Q: What does BEEF-vdW give for the (0 0 1) face of ZrCo$_{4}$P$_{2}$ (P4$_{2}$/mnm) (8.7 Å thick film)?
A: The magnetic moment per atom is 0.43 Bohr magnetons per atom.

Task: estimate the DFT-LDA result for Co$_{4}$NiAl$_{3}$ (Cmmm).
Answer: magnetic moment per atom 0.17 Bohr magnetons per atom

Q: What does DFT (PBEsol) give for the (0 0 1) face of Ti$_{5}$Co$_{6}$Zn (Immm) (18.6 Å thick film)?
A: The magnetic moment per atom is 0.10 Bohr magnetons per atom.

Task: estimate the LDA+U result for Na$_{2}$PuCl$_{6}$ (C2/m).
Answer: magnetic moment per atom 0.44 Bohr magnetons per atom

Q: What does DFT (PBEsol) give for the (1 0 0) face of Mn$_{3}$Ga$_{2}$Al (Cmmm) (7.6 Å thick film)?
A: The magnetic moment per atom is 1.25 Bohr magnetons per atom.

Task: estimate the DFT-LDA result for Mo$_{6}$CoRh (Pm$\bar{3}$).
Answer: magnetic moment per atom 0.14 Bohr magnetons per atom

Task: estimate the HISS result for the (1 0 1) face of Fe$_{2}$Al (I4/mmm) (13.6 Å thick film).
Answer: magnetic moment per atom 1.86 Bohr magnetons per atom

Q: What does DFT-LDA give for La$_{3}$MnGaS$_{7}$ (P6$_{3}$) (remark: not the ground state)?
A: The magnetic moment per atom is 0.42 Bohr magnetons per atom.